* Os2CsO6 in I41/amd, Sr atom occupying a Cs lattice site (Sr_Cs), 1 out of 4: MACE-MPA-0 (machine-learned potential) substitution energy -1.56 eV
* Au (110), d_slab = 17.3 Å: PBEsol+D3(BJ) (remark: doubtful: it includes the strain energy of another functional's geometry) surface energy 2.02 J/m² [measured: Au (fcc, Fm-3m): mean surface energy = 1.4 J/m² (solid surface tension)]
* ordered Hf0.5Zr0.5O2 (001) in P21, d_slab = 15.8 Å: DFT-PBE electron affinity 1.64 eV
* B2 MnNi (110), d_slab = 12.2 Å: DFT-PBEsol work function 4.73 eV
* MoN (110) in I4/mmm, d_slab = 8.0 Å: DFT-PBEsol mean distance to the nearest neighbour 2.000 Å, distance between the film's outermost nuclei 6.191 Å, shortest distance between two atoms 1.959 Å
* In3NAs2 in P3m1, neutral vacant In site (Va_In) (next to 4 As), periodic cell with 24 atoms: DFT-PBE density of states within about 0.4 eV of the Fermi level 0.288 states/eV per atom
* Ti2PtNiSi2 in P21/m, (010) surface, 3.7 Å film: DFT-PBEsol density of states within about 0.2 eV of the Fermi level 0.779 states/eV per atom
* IrTi3Si4 in Pmc21, neutral vacant Ti site (Va_Ti) (site 3 of 3), 32 atoms per supercell, pure elements as reference: DFT-r2SCAN (remark: doubtful: it includes the strain energy of another functional's geometry) formation energy 2.18 eV
* BaCu2As2 in I4/mmm: PET-MAD-S 1.6 (machine-learned potential) volume 20.7 Å³ per atom
* MoSi3C4 in P3m1, (11-20) surface, 4.6 Å film: revPBE ionization potential 4.88 eV
* Ni9PtFeMn in P4mm: DFT-PBEsol (remark: doubtful: it includes the strain energy of another functional's geometry) formation energy -0.06 eV per atom
* InGaSSe in R3m, sheet, 1 layer: DFT (LDA) (remark: doubtful) ionization potential 5.94 eV